Calculated properties

Q: What does PBEsol on rescaled r2SCAN geometries give for cleavage fracture on a (111) plane decorated with Sn_Ir substitutional defects in Ir (space group No. 225) (3.91 Sn per nm² or 1 per 4 primitive cells of the plane, neutral cell, cut between atomic planes 2.22 Å apart) (remark: the same calculation in r2SCAN missed its lab check)?
A: The change in relaxed work of separation per Sn atom (bulk-to-surface segregation energy, negative if embrittling) is -1.82 eV and the relative change in relaxed W_sep vs. the pure crystal is -21.5 %.